Computed values

* Co_Al at the Σ5 (210)[001] STGB of CsCl-type RuAl, replacing the most tightly squeezed aluminum atom, one solute atom for every 1.19 nm²: r²SCAN (remark: not checked against measurements) segregation energy relative to a substitutional site in bulk RuAl (negative = favorable segregation) 0.28 eV